DFT results

Within rev-vdW-DF2, Ni(PF3)3 adsorbed on the Al-terminated NiAl(100) surface (remark: some starts fell apart, so it may be short-lived) is found to have a net adsorbate charge (Bader partitioning of the electron density) of -1.39 e, a change in work function due to adsorption of one adsorbate per 1.49 nm² of 0.02 eV and a highest unscaled harmonic adsorbate frequency ω_max of 849 cm^-1.

Within ωB97X-D3(BJ), the gas-phase abstraction SiBr4 + GeH3 → SiBr3 + GeH3Br is found to have a d(Ge–Br) of the new bond in the second product of 2.30 Å, a Mayer bond order (MBO) of the newly formed Ge–Br bond in the second product of 1.01 and a Hirshfeld charge at the Ge center of the second product of 0.30 e.

A pair made of substitutional Ge on the La site and substitutional N on the O site in hexagonal lanthanum sesquioxide (No. 164) (charge +3, spin 1/2, on the O site with 4 La at a mean 2.39 Å, about C1 symmetry, nucleus: La with 7 O at 2.32 to 2.85 Å and 1 N at 2.86 Å, 2.86 Å from the atom with the most spin) was studied in DFT-HSE06, where its N↑ − N↓ in the atom's Voronoi cell equals 0.004 electrons and its f-projected spin magnetization within the atom's PAW sphere equals 0.001 electrons.

Y on Zr's site next to a vacancy of O in monoclinic ZrO2 (P21/c) (charge 0, spin 1/2, on the O site with 3 Zr at a mean 2.09 Å, about C1 symmetry) was studied in DD-PBE0 on HSE06 geometries, where its net unpaired spin on all oxygen atoms combined equals 0.30 electrons, its net unpaired spin on all yttrium atoms combined equals 0.14 electrons and its net unpaired spin on all zirconium atoms combined equals 0.55 electrons.

A pair made of substitutional Al on the Hf site and substitutional Ta on the Hf site in ferroelectric orthorhombic hafnium(IV) oxide (charge +1, spin 1/2, about C1 symmetry, nucleus: Ta with 7 O at 1.93 to 2.26 Å, part of the defect, 4.19 Å from the atom with the most spin) was studied in DD-PBE0 on HSE06 geometries (remark: transition-metal guests' couplings missed their lab check; the PAW potential made test molecules' isotropic parts too large; the electron may be partly the host's own; the isotropic part lacks core polarization), where its A_iso(¹⁸¹Ta) equals -0.10 MHz.

B interstitial migration in zinc-blende cadmium(II) telluride (No. 216) (path: the lowest for long-range travel, charge +3) was studied in DFT-r2SCAN (remark: not checked against measurements), where its diffusion energy barrier equals 1.05 eV, its pressure derivative of the migration barrier, dE_m/dP equals -20.0 Å3, its minimum ∂Em/∂ε_biax over orientations, (001) plane, tensile strain positive equals 27 meV/%, its strain derivative of the migration barrier for biaxial strain in the (001) plane (tensile positive), maximum over orientations equals 36 meV/%, its min. dE_m/dε over orientations (uniaxial stress ∥ [110], tensile ε > 0) equals -11 meV/% and its highest change in migration barrier per unit tensile strain over all orientations, uniaxial stress along [110] equals 38 meV/%.

Within DFT-r2SCAN, substitutional Zn on the Si site in Mo3Si (trimolybdenum silicide) (No. 223) is found to have a partial charge on zinc from Bader analysis of -0.27 e, a Zn site moment, m(Zn) of 0 μB, a relaxation volume of 1.3 Å3 and a minimum Zn-Mo distance of 2.74 Å.

Within PBE0-D3(BJ)//ωB97X-D3(BJ), the gas-phase dissociative ionization e⁻ + PdCpH → PdH + Cp⁺ + 2 e⁻ (remark: not checked against measurements) is found to have a minimum energy thermochemically required for the reaction at 0 K of 10.19 eV.

A Ge atom (bonded to 2 Si at 2.40 Å and 2 Ge at 2.43 to 2.44 Å; 3.9 Å from the defect's centre; 4.9 Å into the Si0.5Ge0.5 from the interface) at a Si vacancy (charge 0; 2.1 Å into the Si0.5Ge0.5 from the interface) in a stack of pseudomorphic Si0.5Ge0.5/Si(001) was studied in r²SCAN ΔSCF on HSE06 geometries (remark: atoms' shifts narrowly missed their lab check; one small model of the interface), where its Ge 2p CLS vs. the same atom with the defect absent equals -0.12 eV.

Within PBE0-D3(BJ)/SMD//B3LYP-D4, the aqueous cleavage of the Y-O bond of Y(OH)F(H2O)-OY(OH)2(H2O) (a cluster model of Y2O3) by H2O2 (keeping its O-O bond) (3 further explicit waters, etchant at 1 mol/L, a path on which the metal first binds the new group) (remark: this method missed its lab check; the change with temperature is unreliable; the metal has fewer neighbors than in many solids, so may react far more easily than its film; the metal may hold too few waters; ωB97M-V's barriers on metals are below measured ones; forms with a further bridge, which can be much lower, were left out) is found to have a log10 of the reaction rate per bond in 1/s from the Eyring equation at 80 °C with 1 M etchant of 8.0.

the reaction of IrH3F3 with H2 to form IrH4F2 and HF in the gas phase was studied in ωB97M-V//ωB97X-D3(BJ) (remark: this method missed its lab check on transition metals' reaction enthalpies; a species has a lower, rearranged form; strong spin-orbit coupling is left out; a species is a high-lying quartet, not what would really form), where its enthalpy change of the reaction at 298 K equals -24.7 kJ/mol, its molar Gibbs energy change on reaction at 100 °C and a pressure of 1 bar equals -36.1 kJ/mol, its molar Gibbs energy change on reaction at 200 °C and a pressure of 1 bar equals -39.0 kJ/mol, its molar Gibbs energy change on reaction at 300 °C and a pressure of 1 bar equals -41.7 kJ/mol and its molar Gibbs energy change on reaction at 400 °C and a pressure of 1 bar equals -44.4 kJ/mol.

Within DD-r²SCAN, F on N's site next to Zn on Ga's site in wurtzite GaN (P63mc) (in its lowest form at each charge) (remark: not checked against measurements) is found to have a lowest diagonal component of the elastic dipole tensor in its principal axes, for charge state -1 and a Fermi level at the valence band edge (positive if it swells the crystal) of -0.2 eV, a P2 (principal elastic dipole components ordered P1 ≤ P2 ≤ P3, positive = expansive), q = -1, EF = E_VBM of 9.1 eV and a largest eigenvalue of the defect force-dipole tensor at charge -1, with the Fermi level at the valence band edge (positive when the defect expands the lattice) of 15.3 eV.

Within DFT-HSE06, a pair made of substitutional Sc on the Hf site and a vacant O site in ordered Hf0.5Zr0.5O2 (No. 7) (polar orthorhombic phase, Hf and Zr in alternate (001) planes, charge 0, spin 1/2, on the O site with 2 Hf and 1 Zr at a mean 2.11 Å, about C1 symmetry, nucleus: Zr with 6 O at 2.02 to 2.22 Å, with the most spin) (remark: the isotropic part is numerically unsure by about 3 MHz; the isotropic part lacks core polarization) is found to have a ⁹¹Zr principal hyperfine coupling constant of smallest magnitude of -58.9 MHz, a zirconium-91 principal hyperfine coupling (intermediate in magnitude) of -63.6 MHz and a largest-magnitude principal value of the ⁹¹Zr hyperfine tensor of -93.9 MHz.

Within DFT-HSE06, a pair made of substitutional F on the O site and substitutional Zn on the Ga site in beta-gallium sesquioxide (No. 12) (charge +1, spin 1/2, on the Ga site with 4 O at a mean 1.84 Å and the O site with 3 Ga at a mean 1.91 Å, about C1 symmetry, nucleus: Ga with 6 O at 1.92 to 2.07 Å, 2.03 Å from the atom with the most spin) (remark: the isotropic part lacks core polarization) is found to have a ⁶⁹Ga A-tensor eigenvalue of least magnitude of -45.8 MHz, a gallium-69 hyperfine parameter along the principal axis of second-strongest coupling of -46.0 MHz and a gallium-69 hyperfine parameter along the principal axis of strongest coupling of -46.3 MHz.

Within PBEsol (partly with r²SCAN force constants) + T-matrix and Boltzmann transport, substitutional Cl on the P site in zinc-blende gallium monophosphide (No. 216) (neutral, Cl relaxed off the site) (remark: the same calculation in r2SCAN missed its lab check; rough, as it's largely extrapolated to long waves; rough, as an atom is too loosely held to be harmonic) is found to have a κL at 300 K with 1 × 10²¹ defects/cm³ of 8.24 W m-1 K-1.

A Zn atom (bonded to 5 O; 2.72 Å from the defect) at an O vacancy holding one H (charge -1; as H on metal; the missing O was bonded to 2 In and 1 Zn; nearest metals In at 1.8 Å, In at 1.9 Å, Zn at 2.2 Å, Ga at 2.8 Å and Ga at 3.0 Å) in InGaZnO4 (amorphous) was studied in LAK on r²SCAN geometries (remark: such values missed their lab check; a learned potential made the glass; the structure isn't a minimum in HSE06; it may ionize in a larger cell; metals trap two of the electrons, and in HSE06 such forms are almost never as stable as charge +1), where its ⁶⁷Zn quadrupole coupling C_Q (eQV_zz/h) equals 12.2 MHz.

Within r²SCAN+rVV10, one Sr atom on a free-standing octahedral (1T) TiS2 monolayer missing one S atom from its upper face (remark: not checked against measurements) is found to have a through-sheet diffusion barrier from above, starting at the landing site of 3.19 eV and an Eb(bottom→top) through the sheet, referenced to the landing site of 3.31 eV.

Within DFT-r2SCAN, an interstitial C atom in RhSi (rhodium monosilicide) (No. 62) (most stable site, C next to 3 Si and 2 Rh, host Si displaced off the lattice sites, C taken from CH4 with release of H2) (remark: not checked against measurements) is found to have an energy of solution ΔE_sol (ZPE not included) of 4.57 eV and a dissolution energy including zero-point vibrational energy of 4.02 eV.

Within rev-vdW-DF2, an ordered monolayer of the carboxylic acid C5H10O2 (R-COOH → RCOO* + ½ H2, R = butyl) on bare θ-TaN(0001), ending in Ta (remark: this kind of calculation missed its lab check; at one density or more, a carboxylate has bent over, and binds through its carbon too) is found to have a grafting density σ with minimum energy per molecule (σ = 3.84, 4.48 or 5.38) of 3.84 molecules/nm².

The reaction SiH2Cl2(g) + NH2* → NH(SiH2Cl)* + HCl(g) (exchange with a surface group; the two bonds swap partners) at a surface In atom on H-terminated InN(0001) apart from the reaction site (H on three top atoms in four, a neighbouring In bears H, 1.30 nm² cell) was studied in ωB97M-V//r²SCAN+rVV10 (remark: not checked against measurements; a higher saddle may lie on the way; the saddle may be that of another motion; the surface rearranged as it relaxed), where its forward barrier from an intermediate state equals 2.09 eV, its transition-state energy relative to the separated reactants equals -0.20 eV, its reverse barrier from an intermediate equals 2.07 eV and its overall kinetic barrier for reaction and desorption (largest cumulative climb between any state and a later one) equals 2.17 eV.

The etch step (*Ge)(*GeH)Ge(OH)2 + HF(g) → (*Ge)GeF(OH)2 + *GeH2 (HF breaking the Ge-Ge chain bond; once the site has reacted with 1 H2O) on H-Ge(110) surface with each top Ge atom singly terminated (1.36 nm² cell) was studied in HSE06-D3(BJ)//r²SCAN+rVV10 with a ωB97M-V cluster correction (remark: not checked against measurements), where its E_ads = E(surface + reactant) − E(surface) − E(reactant) equals -0.56 eV and its reaction energy ΔEr (product relative to isolated reactants) equals 0.22 eV.

the aqueous cleavage of the Hf-O bond of HfF3-OHf(OH)3 (a cluster model of HfO2) by HF (3 further explicit waters, etchant at 1 mol/L, a path on which the metal first binds the new group) was studied in r²SCAN-D4/SMD//B3LYP-D4 (remark: this method missed its lab check; the change with temperature is unreliable; the metal has fewer neighbors than in many solids, so may react far more easily than its film; the metal may hold too few waters; ωB97M-V's barriers on metals are below measured ones; forms with a further bridge, which can be much lower, were left out), where its log10 of the reaction rate per bond in 1/s from the Eyring equation at 80 °C with 1 M etchant equals 4.0.

Mo at the Ru(0001)/N-terminated WC-type TaN(0001) coincidence interface (one solute atom per 1.01 nm², matched at 16:13 surface cells, rotated by 13.9°, TaN strained by 2.2% and 2.2%) was studied in RPBE (remark: the same calculation in r2SCAN missed its lab check; an idealized interface, with no sites tried inside the TaN; the fracture surfaces are metastable), where its change in ideal work of separation per segregant atom, Rice-Wang thermodynamic model, segregant on the TaN fracture surface (negative if embrittling) equals 0.32 eV.

The reaction O-InCl2* + H2O → O-InCl(OH)* + HCl (co-reactant's ligand exchange; following O-H* + InCl3 → O-InCl2* + HCl; the grafted In is bonded to one O and one OH of the surface) on hydroxylated rutile-SnO2(110) carrying 4.7 terminal OH nm⁻² and 4.7 bridging OH nm⁻² (1.29 nm² cell) was studied in RPBE//r²SCAN+rVV10 (remark: r2SCAN+rVV10 missed its lab check on barriers; other bonds change too; sensitive to the slab's thickness), where its overall kinetic barrier for reaction and desorption (largest cumulative climb between any state and a later one) equals 1.11 eV.